{"formula": "an O vacancy near the interface of amorphous Al2O3 on monolayer MoS2", "case": "4.4 Å into the amorphous Al2O3 from interface 1, at a site bonded to 3 Al", "xc": "HSE06+D3(BJ)", "remark": "one site in one model; one charge is only metastable; includes a wider rearrangement of the stack; not converged with the cell's size; a lower structure may be missing; this method missed its lab check; includes rebonding", "vertical level above valence band of monolayer MoS2 (charge +1 to +2) [eV]": 0.24, "relaxation energy after the vertical transition (charge +1 to +2) [eV]": 2.62, "mass-weighted displacement ΔQ between the charge states (+2/+1) [amu^½ Å]": 7.3}
{"formula": "S at the O site near the interface of a-HfO2 on ML MoS2", "case": "1.4 Å into the amorphous HfO2 from interface 2, at a site bonded to 4 Hf", "xc": "HSE06+D3(BJ)", "remark": "one site in one model; a metastable level; includes a wider rearrangement of the stack; this method missed its lab check; includes rebonding", "vertical level above valence band of monolayer MoS2 (charge +1 to 0) [eV]": 2.20, "relaxation energy after the vertical transition (charge +1 to 0) [eV]": 1.20, "vertical level above valence band of monolayer MoS2 (charge 0 to +1) [eV]": 0.07, "relaxation energy after the vertical transition (charge 0 to +1) [eV]": 0.93, "mass-weighted displacement ΔQ between the charge states (+1/0) [amu^½ Å]": 7.3}